Calculations on rhombohedral LaMn₂O₆Y in R3 with r²SCAN yield a maximum on-site magnetic moment of 3.53 μB, a μ_0M of 0.80 T, a magnitude of the spin polarisation P at the Fermi energy of 100 % and an energy of the lowest non-ferromagnetic order relative to the ferromagnetic state of 26 meV per magnetic atom.

With r²SCAN, we obtain for tetragonal BaCu₂Se₂ in I4/mmm (no spin) a formation energy from the elements of -1.02 eV per atom.

Calculations on orthorhombic CoH₅Ti in Imm2 with r²SCAN yield a calculated direct gap E_g^dir of 0.54 eV.

With r2SCAN+D3, we obtain for monoclinic Br₃NY₂ in C2/m a volume per atom of 25.6 Å³ per atom.

Calculations on hexagonal CuPSr in P6₃/mmc with GGA-PBE yield a ρ of 4.80 g cm⁻³, an atomisation energy per atom of 3.71 eV per atom and a density of states at the Fermi energy of 0.09 per eV per atom.

Calculations on hexagonal BBeW in P6̄m2 (no spin) with GGA-PBE yield a calculated bandgap energy of 0.00 eV.

Measurements on La3Al (hexagonal, P63/mmc) find a density of 5.971 g/cm³ (X-ray density). With r²SCAN, we obtain for La3Al in Cmcm a ρ of 5.70 g cm⁻³, an atomisation energy per atom of 4.03 eV per atom and a density of states at the Fermi energy of 1.10 per eV per atom.

With r2SCAN+U, we obtain for orthorhombic Co₂NaO₄ in Pmm2 a volume per atom of 10.7 Å³ per atom.